First-principles data

Q: What does r2SCAN-L give for Rb4HClBr2 (P2/m, #10)?
A: The atomic volume is 36.0 Å³ per atom.

Task: estimate the r2SCAN meta-GGA result for Zr6IrCo (I4/mmm).
Answer: atomic volume 20.1 Å³ per atom